tetragonal CoNiAl$_2$ (P4/mmm); r2SCAN meta-GGA; density of states within about 0.2 eV of the Fermi level: 0.522 states/eV per atom; mean Fermi velocity: 3.974 10⁵ m/s